Compound & Space group & System & Functional & Remark & Electron affinity [eV] & experiment \\
\hline
ordered Mo₀.₂₅W₀.₇₅S₂ & #160 & 2D sheet, 1 layer & r2SCAN+D3(BJ) & - & 4.06 & - \\
4H-tin disulfide & #186 & 2D sheet, 3 layers & HSE06@PBE & - & 5.09 & SnS2 (P-3m1): electron affinity 4.24 eV \\
ordered Sb₂Se₁.₅S₁.₅ & #31 & 2D sheet, 2 layers & PBE+D3(BJ) & - & 4.26 & - \\
GaAlPSb & #160 & (11-20) slab, 6.2 Å film & LDA & - & 4.95 & - \\
BAlSb₂ & #160 & (11-20) slab, 4.0 Å film & PBE & - & 4.06 & - \\
In₂Al₂S₅O & #5 & (100) slab, 13.6 Å film & PBEsol & - & 4.75 & - \\
orthorhombic MgGeN2 & Pna21 & (010) surface, 16.6 Å film & PBE & - & 3.18 & - \\
ordered Ge₀.₅Si₀.₅O₂ & #113 & (001) slab, 5.6 Å film & PBEsol & - & 5.24 & - \\
ordered InP₀.₄Sb₀.₆ & #44 & (100) slab, 4.4 Å film & HSE03 & - & 3.50 & - \\
WSSe & #160 & 2D sheet, 1 layer & LDA & doubtful & 3.49 & - \\
WMo2S6 & Cm & sheet, 2 layers & PBE & doubtful & 4.21 & - \\
WSeTe & #160 & 2D sheet, 1 layer & PBE+D3(BJ) & doubtful & 3.81 & - \\